Simulation summary

Formula  Case  Functional  Remark  ¹⁷O C_Q [MHz]
a-InGaZnO4 cooled at a rate of 3 × 10¹² K/s  O atom (bonded to 2 In and 1 Ga; 2.75 Å from the defect) at an O vacancy holding one H (charge -1; as H on metal; the missing O was bonded to 2 Ga and 1 Zn; nearest metals Ga at 1.6 Å, Zn at 1.7 Å, Ga at 2.1 Å, Ga at 3.1 Å and Zn at 3.5 Å)  HSE06 on r2SCAN geometries  such values missed their lab check; a learned potential made the glass; it may ionize in a larger cell; metals trap two of the electrons, and in HSE06 such forms are almost never as stable as charge +1  5.98